Simulation summary

* silicon (Si), C–F complex (C_Si–F_i), charge +1, C1 but nearly Cs symmetry, local vibrational mode: the highest of 4, mainly a stretch of Si-C: PBEsol at r2SCAN's lattice harmonic wavenumber for a supercell of 64 lattice sites with single-k-point sampling 641 cm⁻¹
* quartz (silicon dioxide) (space group P3_221, no. 154), H–O complex (H_i–O_i), charge -1, C1 symmetry, local vibrational mode: the only one, mainly a stretch of O-H: r²SCAN harmonic frequency ω 3846 cm⁻¹, ω_harm (defect H → D) 2798 cm⁻¹, ¹⁸O-labelled mode wavenumber in the harmonic approximation (label replacing one ¹⁶O at 0.96 Å from the H of the defect) 3834 cm⁻¹
* hydroxylated monoclinic HfO2(-111), with 2.3 terminal OH and 2.3 bridging OH per nm², band of the Hf-O stretch of OH bonded to Hf (mixed with the motion of the slab's own bonds; one mode per cell) at the reacting site before the step O-H* + HfBr4 → O-HfBr3* + HBr, 1.3 nm² cell: r2SCAN+rVV10 (remark: such values missed their lab check in r2SCAN+rVV10; less sure, as it couples to atoms that were held) harmonic frequency ω 538 cm⁻¹
* 4H-SiC(0001) slab with one OH adsorbed on every first-layer Si atom, band of the rock of CH3 bonded to Si (mixed with the antisymmetric Si-C stretch of CH3 bonded to Si; the 2nd highest in wavenumber of 3 such; 2 modes per cell) at the reacting site after the step O-H* + SiMe3(NMe2) → O-SiMe3* + HNMe2, 1.0 nm² cell: GGA-PBEsol (remark: an idealized termination; the product may have lower forms) intensity-weighted mean harmonic frequency 737 cm⁻¹
* β-Si3N4(0001) with 6.0 NH2 and 6.0 NH per nm², band of the antisymmetric deformation of CH3 bonded to Si (4 modes per cell) at the reacting site after the step N-H* + SiMe3Cl → N-SiMe2Cl* + CH4, 1.5 nm² cell: GGA-PBEsol (remark: such values missed their lab check in r2SCAN+rVV10; the product may have lower forms) intensity-weighted mean harmonic frequency 1380 cm⁻¹